compound & symmetry & theory & remark & result \\
\hline
TiN(110)/1L GeSe junction & - & r2SCAN+rVV10 & the sheet didn't stay whole & equilibrium interlayer distance d$_{eq}$ 2.00 Å \\
ordered SrAg$_2$In$_{1.5}$Al$_{0.5}$ & P$\bar{4}$m2 & r2SCAN meta-GGA & - & shear modulus μ 8.6 GPa; Young's modulus 24.5 GPa; Ranganathan–Ostoja-Starzewski anisotropy index 2.4 \\